According to r2SCAN on HSE06 geometries, S on Si's site next to interstitial N in diamond cubic Si in Fd-3m (charge 0, spin 1/2, about Cs symmetry) (remark: the cell is far too small for this state) has a total nitrogen spin population of 0.00 electrons, a total sulfur spin population of 0.04 electrons and a total silicon spin population of 0.96 electrons.